According to DFT (r2SCAN), monoclinic intermetallic V₃Zn₆Al₂Ga in C2/m (under biaxial strain of -0.75% in the (001) plane) has a theoretical band gap of 0.00 eV.
At the HISS level, A-Gd₂O₃ (under biaxial strain of -2.4% in the (101̄0) plane) shows a theoretical band gap of 6.01 eV. Experiment gives unstrained Gd2O3 (Ia-3) a band gap of 5.3 eV (approximate).
According to SG4, tetragonal intermetallic Sc₃IrRuTl in I4/mmm has a theoretical band gap of 0.00 eV.
At the HISS+SOC level, tetragonal intermetallic LuScZnIn in I4/mmm (under biaxial strain of +1.5% in the (110) plane) shows a theoretical band gap of 0.00 eV.
At the vdW-DF-cx level, rhombohedral ordered In₀.₇₅Ga₀.₂₅Se₀.₅S₀.₅ in R3m (at 1.5 GPa) shows a theoretical band gap of 0.59 eV.
At the hybrid DFT (HSE06) level, trigonal titanium tungsten niobium carbide (TiWNbC₃) in P3m1 shows a theoretical band gap of 0.00 eV.
At the MS2 level, cubic GaN shows a theoretical band gap of 1.87 eV. In experiments on it, the band gap is 3.23 eV (zincblende, 298 K).
According to DD-PBE0, orthorhombic Sr₃SeTe₂ in Immm has a theoretical band gap of 2.86 eV.
According to HISS, rhombohedral Ge₇SSe₅Te in R3m has a theoretical band gap of 0.65 eV.
At the GLLB-SC level, rhombohedral strontium lead fluoride (SrPbF₆) in R3̄ shows a theoretical band gap of 7.23 eV.
According to hybrid DFT (HSE06), trigonal vanadium hafnium tungsten carbide (VHfWC₃) in P3̄m1 has a theoretical band gap of 0.00 eV.
At the TM level, ε-Ag₃Sn in Pmmn (+1.5% uniaxial deformation along [010]) shows a theoretical band gap of 0.00 eV. As measured, unstrained Ag3Sn (Pmmn) has a band gap of 0 eV (a metal, no gap).
At the hybrid DFT (HSE06) level, orthorhombic intermetallic SrCaZnBi₂ in Cmc2₁ shows a theoretical band gap of 0.39 eV.
At the SG4 level, chalcopyrite-type CuPN₂ (+2.25% uniaxial deformation along [110]) shows a theoretical band gap of 1.68 eV.
According to BLYP+D3(BJ)-ATM, Ba2PtH4 in I4/mmm has a theoretical band gap of 1.89 eV.
According to hybrid DFT (HSE06), Cd3SnSe4 in I-42m (-2% uniaxial strain along [100]) has a theoretical band gap of 1.58 eV.